## ScCe2Rb3S6 [C2/m, No. 12]
r²SCAN+rVV10 results
electron density-of-states effective mass: 0.99 m0
electron effective density of states (Nc) at 300 K: 2.5e+19 cm⁻³
gap to the next-higher conduction band in the same spin channel: 0.19 eV
exchange splitting between the conduction band minima of the two spin channels: 0.10 eV
valence-band density-of-states effective mass: 14 m0
valence band effective density of states Nv at 300 K: 1.3e+21 cm⁻³

## GaNi6Ti [P4/mmm, No. 123]
r2SCAN meta-GGA results
net spin moment: 0.07 μB per atom

## SnBa2Te2F2 [P-4m2, No. 115]
r²SCAN+rVV10 results
effective mass of holes in the a–b plane: 0.70 m0
hole eff. mass (c direction): 7.7 m0

## V2CsP5O16 [Pc, No. 7]
r²SCAN+U results
valence band effective density of states Nv at 300 K: 5.6e+20 cm⁻³
valence-band separation Ev1 − Ev2 within the VBM spin channel: 0.00 eV
absolute energy difference between the majority- and minority-spin VBMs: 1.76 eV